First-principles data

Ca3Y2UN6 (space group C2/m)
functional: r2SCAN
electron density of states mass: 6.4 m_e
effective density of conduction states at 300 K: 4e+20 per cm³
distance to the next conduction band: 0.33 eV
hole mass: 4.6 m_e
hole density of states mass: 8.1 m_e
effective density of valence states at 300 K: 5.8e+20 per cm³

LiSr2US5 (space group Cmc2_1)
functional: r2SCAN
net magnetic moment: 0.00 μB/atom